Calculated properties

Calculations on Hf2V3Rh in R-3m with DFT-PBEsol yield a compression modulus of 187 GPa.
With MACE-MPA-0 (machine-learned potential), we obtain for Sr₈AuN₄ in #166 a compression modulus of 33 GPa.
With DFT-PBEsol, we obtain for MgY₂ in #139 (lattice fixed to that of MgLa₂) a compression modulus of 29 GPa.
Calculations on Na2CoS2 in Ibam with DFT-PBEsol yield a compression modulus of 39 GPa.